DFT-r2SCAN run on LaPt2GeSb in P21/m, monoclinic finished: Sb 5p contribution to N(EF) in states per eV per Sb atom = 0.34
DFT-r2SCAN run on CrNi7As2Te2 in I4/mmm, tetragonal finished: Cr 3d contribution to N(EF) in states per eV per Cr atom = 2.65, Ni 3d contribution to N(EF) in states per eV per Ni atom = 0.85, As 4s contribution to N(EF) in states per eV per As atom = 0.041, As 4p contribution to N(EF) in states per eV per As atom = 0.39, Te 5s contribution to N(EF) in states per eV per Te atom = 0.030, Te 5p contribution to N(EF) in states per eV per Te atom = 0.49
DFT-r2SCAN run on Mg-In compound Mg5In4 in I4/mmm, tetragonal finished: In 5s contribution to N(EF) in states per eV per In atom = 0.12, In 5p contribution to N(EF) in states per eV per In atom = 0.44
DFT-r2SCAN run on Ba2LaMg in P4mm finished: Ba 5d contribution to N(EF) in states per eV per Ba atom = 0.96, La 5d contribution to N(EF) in states per eV per La atom = 1.12, La 4f contribution to N(EF) in states per eV per La atom = 0.093
DFT-r2SCAN run on Ti-Fe-Co compound Ti2FeCo in Fm-3m, cubic finished: Ti 3d contribution to N(EF) in states per eV per Ti atom = 0.41, Fe 3d contribution to N(EF) in states per eV per Fe atom = 0.30, Co 3d contribution to N(EF) in states per eV per Co atom = 0.18
r2SCAN+rVV10 run on barium tantalum phosphide (BaTaP) in P4/nmm, tetragonal finished: Ba 5d contribution to N(EF) in states per eV per Ba atom = 0.40, Ta 5d contribution to N(EF) in states per eV per Ta atom = 0.27, P 3p contribution to N(EF) in states per eV per P atom = 0.040
DFT-r2SCAN run on La-Ni-Cu compound La3NiCu3 in Imm2, orthorhombic finished: La 5d contribution to N(EF) in states per eV per La atom = 1.16, La 4f contribution to N(EF) in states per eV per La atom = 0.10, Ni 3d contribution to N(EF) in states per eV per Ni atom = 0.31, Cu 3d contribution to N(EF) in states per eV per Cu atom = 0.080
DFT-r2SCAN run on calcium silver nitride (Ca6Ag2N) in P21/c, monoclinic finished: Ca 3d contribution to N(EF) in states per eV per Ca atom = 0.39, Ag 4d contribution to N(EF) in states per eV per Ag atom = 0.018, N 2p contribution to N(EF) in states per eV per N atom = 0.078
r2SCAN+rVV10 run on chromium vanadium telluride (Cr4VTe8) in P-3m1, trigonal finished: Cr 3d contribution to N(EF) in states per eV per Cr atom = 0.23, V 3d contribution to N(EF) in states per eV per V atom = 0.59, Te 5s contribution to N(EF) in states per eV per Te atom = 0.012, Te 5p contribution to N(EF) in states per eV per Te atom = 0.27
DFT-r2SCAN run on Ni-Ta-Ga compound Ni2TaGa in P63/mmc, hexagonal finished: Ni 3d contribution to N(EF) in states per eV per Ni atom = 0.56, Ta 5d contribution to N(EF) in states per eV per Ta atom = 0.76, Ga 4s contribution to N(EF) in states per eV per Ga atom = 0.009, Ga 4p contribution to N(EF) in states per eV per Ga atom = 0.31
DFT-r2SCAN run on Mg4Ru2GeSi in P-6m2, hexagonal finished: Ru 4d contribution to N(EF) in states per eV per Ru atom = 0.90, Ge 4s contribution to N(EF) in states per eV per Ge atom = 0.047, Ge 4p contribution to N(EF) in states per eV per Ge atom = 0.63, Si 3p contribution to N(EF) in states per eV per Si atom = 0.64
DFT-r2SCAN run on BaMg11Zn in C2/m finished: Ba 5d contribution to N(EF) in states per eV per Ba atom = 1.09, Zn 3d contribution to N(EF) in states per eV per Zn atom = 0.003
r2SCAN+rVV10 run on NpTe2 in P4/nmm finished: Np 6d contribution to N(EF) in states per eV per Np atom = 0.081, Np 5f contribution to N(EF) in states per eV per Np atom = 0.14, Te 5s contribution to N(EF) in states per eV per Te atom = 0.009, Te 5p contribution to N(EF) in states per eV per Te atom = 0.17
DFT-r2SCAN run on Sr2Cu4AsP3 in P-4m2, tetragonal finished: Sr 4d contribution to N(EF) in states per eV per Sr atom = 0.14, Cu 3d contribution to N(EF) in states per eV per Cu atom = 0.21, As 4s contribution to N(EF) in states per eV per As atom = 0.039, As 4p contribution to N(EF) in states per eV per As atom = 0.45, P 3p contribution to N(EF) in states per eV per P atom = 0.48
DFT-r2SCAN run on Sr-Al-Sn compound SrAl2Sn2 in I4/mmm, tetragonal finished: Sr 4d contribution to N(EF) in states per eV per Sr atom = 0.18, Al 3p contribution to N(EF) in states per eV per Al atom = 0.25, Sn 5s contribution to N(EF) in states per eV per Sn atom = 0.063, Sn 5p contribution to N(EF) in states per eV per Sn atom = 0.32
DFT-r2SCAN run on La2IrPt in Amm2 finished: La 5d contribution to N(EF) in states per eV per La atom = 0.56, La 4f contribution to N(EF) in states per eV per La atom = 0.055, Ir 5d contribution to N(EF) in states per eV per Ir atom = 0.18, Pt 5d contribution to N(EF) in states per eV per Pt atom = 0.081
DFT-r2SCAN run on Zr-Ti-Ni compound ZrTi2Ni2 in P4/mbm, tetragonal finished: Zr 4d contribution to N(EF) in states per eV per Zr atom = 0.92, Ti 3d contribution to N(EF) in states per eV per Ti atom = 0.99, Ni 3d contribution to N(EF) in states per eV per Ni atom = 0.39
DFT-r2SCAN run on YTa6Sn6 in P6/mmm finished: Y 4d contribution to N(EF) in states per eV per Y atom = 0.10, Ta 5d contribution to N(EF) in states per eV per Ta atom = 0.26, Sn 5s contribution to N(EF) in states per eV per Sn atom = 0.007, Sn 5p contribution to N(EF) in states per eV per Sn atom = 0.054
DFT-r2SCAN run on La12Si5Bi in Immm finished: La 5d contribution to N(EF) in states per eV per La atom = 0.81, La 4f contribution to N(EF) in states per eV per La atom = 0.074, Si 3p contribution to N(EF) in states per eV per Si atom = 0.11, Bi 6s contribution to N(EF) in states per eV per Bi atom = 0.012, Bi 6p contribution to N(EF) in states per eV per Bi atom = 0.060
DFT-r2SCAN run on zirconium tin antimonide (ZrSnSb) in P4/nmm, tetragonal finished: Zr 4d contribution to N(EF) in states per eV per Zr atom = 0.57, Sn 5s contribution to N(EF) in states per eV per Sn atom = 0.026, Sn 5p contribution to N(EF) in states per eV per Sn atom = 0.19, Sb 5s contribution to N(EF) in states per eV per Sb atom = 0.010, Sb 5p contribution to N(EF) in states per eV per Sb atom = 0.27
DFT-r2SCAN run on MoRu3 in Pmmn finished: Mo 4d contribution to N(EF) in states per eV per Mo atom = 0.69, Ru 4d contribution to N(EF) in states per eV per Ru atom = 0.95
DFT-r2SCAN run on Y-Pt-Au-In compound Y3PtAu2In3 in P-62m, hexagonal finished: Y 4d contribution to N(EF) in states per eV per Y atom = 0.60, Pt 5d contribution to N(EF) in states per eV per Pt atom = 0.14, Au 5d contribution to N(EF) in states per eV per Au atom = 0.057, In 5s contribution to N(EF) in states per eV per In atom = 0.023, In 5p contribution to N(EF) in states per eV per In atom = 0.37
r2SCAN+rVV10 run on Sr-Ca-Zn-Bi compound SrCaZn2Bi4 in I4mm, tetragonal finished: Sr 4d contribution to N(EF) in states per eV per Sr atom = 0.17, Ca 3d contribution to N(EF) in states per eV per Ca atom = 0.16, Zn 3d contribution to N(EF) in states per eV per Zn atom = 0.002, Bi 6s contribution to N(EF) in states per eV per Bi atom = 0.009, Bi 6p contribution to N(EF) in states per eV per Bi atom = 0.21
DFT-r2SCAN run on Mn-Cu-Al compound MnCuAl2 in P4/mmm, tetragonal finished: Mn 3d contribution to N(EF) in states per eV per Mn atom = 0.69, Cu 3d contribution to N(EF) in states per eV per Cu atom = 0.081, Al 3p contribution to N(EF) in states per eV per Al atom = 0.21
DFT-r2SCAN run on Y-Mg-Zn compound YMg6Zn6 in Immm, orthorhombic finished: Y 4d contribution to N(EF) in states per eV per Y atom = 0.72, Zn 3d contribution to N(EF) in states per eV per Zn atom = 0.005
DFT-r2SCAN run on Hf-Zr-Au-Ga compound HfZrAu2Ga2 in P-6m2, hexagonal finished: Hf 5d contribution to N(EF) in states per eV per Hf atom = 0.63, Zr 4d contribution to N(EF) in states per eV per Zr atom = 0.70, Au 5d contribution to N(EF) in states per eV per Au atom = 0.084, Ga 4s contribution to N(EF) in states per eV per Ga atom = 0.006, Ga 4p contribution to N(EF) in states per eV per Ga atom = 0.092
r2SCAN+rVV10 run on tin selenide (Sn5Se6) in C2/m, monoclinic finished: Sn 5s contribution to N(EF) in states per eV per Sn atom = 0.20, Sn 5p contribution to N(EF) in states per eV per Sn atom = 0.10, Se 4p contribution to N(EF) in states per eV per Se atom = 0.32
DFT-r2SCAN run on Y-Mg-Ir-Ga compound Y2MgIr4Ga3 in P-4m2, tetragonal finished: Y 4d contribution to N(EF) in states per eV per Y atom = 0.49, Ir 5d contribution to N(EF) in states per eV per Ir atom = 0.36, Ga 4s contribution to N(EF) in states per eV per Ga atom = 0.057, Ga 4p contribution to N(EF) in states per eV per Ga atom = 0.37
DFT-r2SCAN run on Hf-Cu-Zn compound HfCu2Zn3 in P63/mmc, hexagonal finished: Hf 5d contribution to N(EF) in states per eV per Hf atom = 1.09, Cu 3d contribution to N(EF) in states per eV per Cu atom = 0.080, Zn 3d contribution to N(EF) in states per eV per Zn atom = 0.010
DFT-r2SCAN run on lanthanum ruthenium indium boride (LaRu2In2B) in P4/mmm, tetragonal finished: La 5d contribution to N(EF) in states per eV per La atom = 0.41, La 4f contribution to N(EF) in states per eV per La atom = 0.062, Ru 4d contribution to N(EF) in states per eV per Ru atom = 0.44, In 5s contribution to N(EF) in states per eV per In atom = 0.027, In 5p contribution to N(EF) in states per eV per In atom = 0.16, B 2p contribution to N(EF) in states per eV per B atom = 0.053
DFT-r2SCAN run on Ti-Ta-Co compound TiTa3Co2 in Fmm2, orthorhombic finished: Ti 3d contribution to N(EF) in states per eV per Ti atom = 0.95, Ta 5d contribution to N(EF) in states per eV per Ta atom = 0.73, Co 3d contribution to N(EF) in states per eV per Co atom = 0.58
DFT-r2SCAN run on manganese ruthenium nitride (Mn3RuN) in Pmmm, orthorhombic finished: Mn 3d contribution to N(EF) in states per eV per Mn atom = 0.43, Ru 4d contribution to N(EF) in states per eV per Ru atom = 0.95, N 2p contribution to N(EF) in states per eV per N atom = 0.13